Calculated properties

Formula; Space group; Functional; Energy of formation [eV per atom]
Mn4Fe3Co8Ge; Pm-3m; r2SCAN; -0.21